Simulation summary

formula & symmetry & case & method & remark & result \\
\hline
diamond-cubic Ge & Fd$\bar{3}$m & substitutional osmium (Os$_\text{Ge}$), net spin 0 μB at charge 0 and 1 μB at charge -1 & HISS + one-dimensional multiphonon theory with HSE06 coupling & from an extrapolated curve; such values missed their lab check badly, and real capture can be far faster & direct multiphonon capture cross-section at 300 K (electron capture at charge 0) 1.7e-14 cm² \\
the gas-phase dissociation GeH2FCl⁺ → GeHFCl⁺ + H & - & - & ωB97M-V//ωB97X-D3(BJ) & not checked against measurements & dissociation energy at 0 K 0.47 eV \\